hexagonal Ru2Al3 (P63/mmc, no. 194)
functional: DFT-PBE
volume: 15.8 Å3/atom

monoclinic SnSi3CGe3 (Cm, no. 8), under uniaxial strain of +2.4% in the [001] direction
functional: DFT-PBE
volume: 20.6 Å3/atom

Co2NiSi6 (Immm), at 15 GPa
functional: PET-OMAD-S (machine-learned potential)
volume: 11.7 Å3/atom

orthorhombic FeCoF4 (Cmmm, no. 65), under uniaxial strain of -2.4% in the [010] direction
functional: SevenNet-0 (machine-learned potential)
volume: 12.4 Å3/atom